Formula, System, Functional, Hole conductivity effective mass (directional harmonic mean) [mₑ], Highest zone-center phonon frequency of the computed cell [cm^-1]
PtZrSn2S4Se4, two-dimensional crystal, r²SCAN, 0.458, 304.5